{"compound": "YBSe3", "space_group": "P21/c", "method": "r²SCAN", "principal EFG component V_zz at the Y site [×10²¹ V/m²]": -4.34, "EFG asymmetry parameter η at the Y site": 0.32, "principal EFG component V_zz at the B site [×10²¹ V/m²]": 2.51, "EFG asymmetry parameter η at the B site": 0.10, "magnitude of the B quadrupole coupling constant [MHz]": 2.47, "highest-frequency B NQR line [MHz]": 1.24}
{"compound": "SrLaZn10", "space_group": "#47", "method": "r²SCAN", "abs. cross section per particle volume (small sphere in water, 400–700 nm) [μm²/μm³]": 13, "abs. cross section per particle volume (small sphere in water, 700–1350 nm) [μm²/μm³]": 4.9}
{"compound": "HfNb2Zn6", "space_group": "#166", "method": "r²SCAN", "(ρλ)_max (worst transport axis) [×10⁻¹⁶ Ω m²]": 35.2}
{"compound": "Rb3Mg2PuCl9", "space_group": "#164", "method": "r²SCAN+rVV10", "volume per atom [Å^3/atom]": 27.6}
{"compound": "NiRhCuIn", "space_group": "#216", "method": "r²SCAN", "Im ε_inter at ħω = 3 eV": 8.9, "Im ε_inter at ħω = 5 eV": 5.6}
{"compound": "Ba4Ag4Si2Te9", "space_group": "#55", "method": "r²SCAN+rVV10", "computed band gap [eV]": 0.62}
{"compound": "Y3Mg3AgZn2", "space_group": "#189", "method": "r²SCAN", "unscreened plasma energy of the conduction electrons [eV]": 3.57, "minimum principal-axis bare plasma energy ħω_p,min [eV]": 2.74, "lowest plasmon energy [eV]": 3.77, "transparency window width above the plasmon energy [eV]": 0.00, "plasmonic quality factor −ε_1/ε_2 at 633 nm": 0.72, "absorptance averaged over the solar spectrum in the opaque limit [%]": 36}
{"compound": "NaNbTe2", "space_group": "P63/mmc", "method": "r²SCAN+rVV10", "principal EFG component V_zz at the Na site [×10²¹ V/m²]": -0.41, "EFG asymmetry parameter η at the Na site": 0.00, "magnitude of the Na quadrupole coupling constant [MHz]": 1.04, "highest-frequency Na NQR line [MHz]": 0.520, "principal EFG component V_zz at the Nb site [×10²¹ V/m²]": -4.87, "EFG asymmetry parameter η at the Nb site": 0.00}
{"compound": "LaGaAl", "space_group": "#62", "method": "r²SCAN", "(ρλ)_max (worst transport axis) [×10⁻¹⁶ Ω m²]": 38.1}
{"compound": "PbLaO2(NO3)", "space_group": "#8", "method": "r²SCAN + spin-orbit coupling", "spin-orbit-induced spin splitting in the valence band [meV]": 5, "linear-in-k valence-band spin-splitting parameter [eV Å]": 0.11, "spin splitting Δ_CB [meV]": 11}
{"compound": "LaSe2F", "space_group": "Pm", "method": "r²SCAN+rVV10", "pressure coefficient of the band gap dE_g/dP [meV/GPa]": -76.7, "computed dE_g/d ln V [eV]": 2.83, "computed a_V (lowest direct gap) [eV]": 2.83, "bulk modulus (K) [GPa]": 36.9}
{"compound": "CuMn2O6", "space_group": "#162", "method": "r²SCAN+U+rVV10", "(ρλ)_max (worst transport axis) [×10⁻¹⁶ Ω m²]": 47.6, "transport spin polarization P_t [%]": 100}
{"compound": "Sr3Ce2UN6", "space_group": "#12", "method": "r²SCAN", "density of states at the Fermi energy [per eV per atom]": 0.66}
{"compound": "Ag4Ga3", "space_group": "#148", "method": "r²SCAN", "width of the photon-energy range with hyperbolic dispersion [eV]": 0.00, "mean imaginary part of the interband dielectric function from 800 to 2500 nm": 73}
{"compound": "Li5FeSi2O8", "space_group": "C2", "method": "r²SCAN+U", "energy separation to the next valence band of the same spin [eV]": 0.01}
{"compound": "SrCuSn", "space_group": "#44", "method": "r²SCAN", "computed SOC-corrected band gap [eV]": 0.00}
{"compound": "MgNiSi", "space_group": "#62", "method": "r²SCAN", "formation energy per atom [eV/atom]": -0.43}
{"compound": "CsGdBeF6", "space_group": "P21/m", "method": "r²SCAN", "saturation magnetization [T]": 0.60}
{"compound": "SrMnNiAs2", "space_group": "I-4m2", "method": "r²SCAN", "elastic shear modulus [GPa]": 27.5, "E-modulus [GPa]": 71.6, "ν": 0.30, "density [g/cm^3]": 5.89, "bulk modulus (K) [GPa]": 58.7, "universal anisotropy factor A_U": 0.62}
{"compound": "Pt2Ge5", "space_group": "C2/c", "method": "r²SCAN", "elastic tensor component C46 [GPa]": 21.2}
{"compound": "Ni4RuPt3", "space_group": "#12", "method": "r²SCAN", "average Bader volume of Ni [Å3]": 10.1, "average Bader volume of Ru [Å3]": 14.0, "average Bader volume of Pt [Å3]": 16.5}
{"compound": "C30H36S4", "space_group": "#2", "method": "r²SCAN+rVV10", "average electron effective mass [m_e]": 10.00}
{"compound": "MnPt5Au2", "space_group": "#139", "method": "r²SCAN", "density of states at the Fermi level with spin-orbit coupling [per eV per atom]": 0.69}
{"compound": "GaAl5", "space_group": "P-3m1", "method": "r²SCAN", "optical reflectivity R at 450 nm [%]": 91, "optical reflectivity R at 550 nm [%]": 90, "optical reflectivity R at 633 nm [%]": 89, "optical reflectivity R at 650 nm [%]": 88}
{"compound": "Ca4Mn3RuSi4", "space_group": "P-4m2", "method": "r²SCAN", "plasma energy [eV]": 1.97, "root-mean-square Fermi velocity [×10⁵ m/s]": 3.39, "figure of merit ρ_0λ [×10⁻¹⁶ Ω m²]": 44.4, "lowest plasma frequency ω_p [eV]": 0.40, "highest plasma frequency ω_p in any direction [eV]": 2.39, "resistivity × MFP along the best axis [×10⁻¹⁶ Ω m²]": 30.1}
{"compound": "KNiRhF6", "space_group": "#74", "method": "HSE06", "computed minimum direct band gap [eV]": 3.67}
{"compound": "Co3Ni", "space_group": "Pmmn", "method": "r²SCAN", "remark": "metallic, and in good metals electrons carry most of the heat", "Pugh's ratio B/G": 2.05, "longitudinal speed of sound [km s⁻¹]": 6.40, "shear-wave speed c_s [km s⁻¹]": 3.48, "average sound speed v_avg [km s⁻¹]": 3.88, "θ_D [K]": 526, "theoretical minimum κ_L [W/mK]": 1.5}
{"compound": "AgAsBr4", "space_group": "#15", "method": "r²SCAN+rVV10", "average electron effective mass [m_e]": 1.70}
{"compound": "Mn2NiZn9", "space_group": "P-1", "method": "r²SCAN", "density of states at the Fermi energy [per eV per atom]": 0.31}
{"compound": "Mg2Ir5ZnSi2", "space_group": "#127", "method": "r²SCAN", "density of states at the Fermi level with spin-orbit coupling [per eV per atom]": 0.28, "cohesive energy with SOC [eV/atom]": 5.13}
{"compound": "double perovskite Sr2TmRuO6", "method": "r²SCAN", "effective hole mass parallel to b [m_e]": 2.1, "hole effective mass along [100] [m_e]": 2.3}
{"compound": "BaMgAu2Zn", "space_group": "I-4m2", "method": "r²SCAN", "formation energy per atom [eV/atom]": -0.60}